DFT results

* Br3ClK2O2Os [Fmm2]: r2SCAN+D3(BJ)-ATM (remark: doubtful: the cell and its end members may not have kept one structure) excess enthalpy over a mechanical mixture of I4/mmm K2OsO2Cl4 and I4/mmm K2OsO2Br4 3.084 meV per atom